With DFT-LDA, we obtain for Mn2NiAuSb2 [R3m] (at 8 GPa) a net moment of 1.4 μB/atom.